Simulation summary

Compound	Symmetry	System	Functional	Remark	Result
corundum (Al2O3)	-	complex formed by substitutional Cl on the O site and substitutional F on the O site, spin-1/2 center with charge -1 and roughly C1 symmetry	DD-PBE0 on HSE06 geometries	this charge is never the stable one	total net spin on aluminum atoms 0.69 electrons; total net spin on chlorine atoms 0.02 electrons; total net spin on fluorine atoms 0.05 electrons; total net spin on oxygen atoms 0.24 electrons
wurtzite AlN	P63mc, No. 186	complex formed by substitutional Mg on the Al site and substitutional O on the N site, Q = +1, S = 1/2, point group ~Cs	PBEsol on HSE06 geometries	-	total net spin on aluminum atoms 0.02 electrons; total net spin on magnesium atoms 0.02 electrons; total net spin on nitrogen atoms 0.96 electrons; total net spin on oxygen atoms 0.00 electrons